crystal; theory; remark; harmonic free energy of adsorption at 10 Pa (200 °C) [eV]; harmonic free energy of adsorption at 10 Pa (300 °C) [eV]; harmonic free energy of adsorption at 10 Pa (400 °C) [eV]
SiCl₃CH₃ adsorbate on the silicon-terminated (112) face of tetragonal-phase MoSi₂; optB88-vdW//rev-vdW-DF2; the same calculation in rev-vdW-DF2 missed its lab check on binding energies; 0.66; 0.90; 1.13
adsorbed WOCl on W(110); optB88-vdW//rev-vdW-DF2; the same calculation in rev-vdW-DF2 missed its lab check on binding energies; -5.05; -4.75; -4.45
SiFI3 adsorbed on Si-terminated MnP-type RhSi(011) (axes b < a < c); r²SCAN+rVV10//rev-vdW-DF2; "the same calculation in rev-vdW-DF2 missed its lab check on binding energies; some starts fell apart, so it may be short-lived"; 0.42; 0.68; 0.94
CH₃CH(CH₃)NCCHNC(CH₃)CH₃ on the Co/Si-terminated (100) surface of CoSi; RPBE//rev-vdW-DF2; the same calculation in rev-vdW-DF2 missed its lab check on binding energies; 0.55; 0.91; 1.26
Ti(CH₃)Cl₃* on γ-TiAl(110) with Al termination; optB88-vdW//rev-vdW-DF2; the same calculation in rev-vdW-DF2 missed its lab check on binding energies; -0.91; -0.62; -0.32
CO₂/Mo₅Si₃(110) (Si-terminated); optB88-vdW//rev-vdW-DF2; the same calculation in rev-vdW-DF2 missed its lab check on binding energies; 0.50; 0.74; 0.98
AlBrI₂/Al₃Ti(110) (Al-terminated); RPBE//rev-vdW-DF2; the same calculation in rev-vdW-DF2 missed its lab check on binding energies; 0.04; 0.31; 0.58
adsorbed CF₄ on Mo(110); rev-vdW-DF2; this method missed its lab check on binding energies; 0.90; 1.11; 1.31
adsorbed CH₃CH₂CHCH₂ on Rh(211); optB88-vdW//rev-vdW-DF2; the same calculation in rev-vdW-DF2 missed its lab check on binding energies; -0.44; -0.17; 0.10
SiFI₃/NiSi₂(111) (Si-terminated); r²SCAN+rVV10//rev-vdW-DF2; the same calculation in rev-vdW-DF2 missed its lab check on binding energies; 0.68; 0.95; 1.22
SiBr₄/Mo₃Si(110) (Si-terminated); rev-vdW-DF2; this method missed its lab check on binding energies; 0.61; 0.86; 1.11
adsorbed CH₃CCH on Ru(101̄1); optB88-vdW//rev-vdW-DF2; the same calculation in rev-vdW-DF2 missed its lab check on binding energies; -1.86; -1.60; -1.34
Al(C₂H₅)Br₂/Al₃Ta(110) (Al-terminated); r²SCAN+rVV10//rev-vdW-DF2; the same calculation in rev-vdW-DF2 missed its lab check on binding energies; -0.90; -0.62; -0.35
c-CH(SiH₃)CHCHCHCH adsorbed on TiSi(210) with Si termination (cell axes b < c < a); rev-vdW-DF2; this method missed its lab check on binding energies; -0.30; -0.01; 0.29
Al(CH₃CH(CH₂)CH₃)Cl₂/IrAl(110) (Al/Ir-terminated); r²SCAN+rVV10//rev-vdW-DF2; the same calculation in rev-vdW-DF2 missed its lab check on binding energies; -0.98; -0.70; -0.41
SiH₂Cl₂/NbSi₂(101̄2) (Si-terminated); r²SCAN+rVV10//rev-vdW-DF2; "the same calculation in rev-vdW-DF2 missed its lab check on binding energies; some starts fell apart, so it may be short-lived"; 0.30; 0.56; 0.81
HCN adsorbate on the silicon-terminated (112) face of tetragonal-phase WSi₂; r²SCAN+rVV10//rev-vdW-DF2; "the same calculation in rev-vdW-DF2 missed its lab check on binding energies; the surface itself rearranges"; -0.47; -0.20; 0.06
CH₃CH(CH₃)NCHCH₃ on the Ni/Si-terminated (111) surface of NiSi; optB88-vdW//rev-vdW-DF2; the same calculation in rev-vdW-DF2 missed its lab check on binding energies; -0.70; -0.40; -0.09
adsorbed CO on Ir(211); r²SCAN+rVV10//rev-vdW-DF2; the same calculation in rev-vdW-DF2 missed its lab check on binding energies; -1.56; -1.34; -1.11
CoCp(CO)2 adsorbed on Al/Co-terminated CoAl(110); rev-vdW-DF2; "this method missed its lab check on binding energies; the program warned about an electronic state"; -1.46; -1.17; -0.88
MoOCl₄/β-Mo₂N(001) (mixed Mo/N termination); optB88-vdW//rev-vdW-DF2; "the same calculation in rev-vdW-DF2 missed its lab check on binding energies; some starts fell apart, so it may be short-lived"; -4.84; -4.55; -4.26
SiI4 adsorbed on Si-terminated ZrSi2(021) (axes c < a < b); r²SCAN+rVV10//rev-vdW-DF2; "the same calculation in rev-vdW-DF2 missed its lab check on binding energies; some starts fell apart, so it may be short-lived"; -0.17; 0.09; 0.35
Al(C₂H₅)I₂ on the Al/Sc-terminated (111) surface of Al₃Sc; rev-vdW-DF2; "this method missed its lab check on binding energies; some starts fell apart, so it may be short-lived"; -0.96; -0.68; -0.41
SiI₂/C49-TiSi₂(021) (Si-terminated, a < c < b); rev-vdW-DF2; "this method missed its lab check on binding energies; an adsorbate has partly split; some starts fell apart, so it may be short-lived"; -1.01; -0.74; -0.48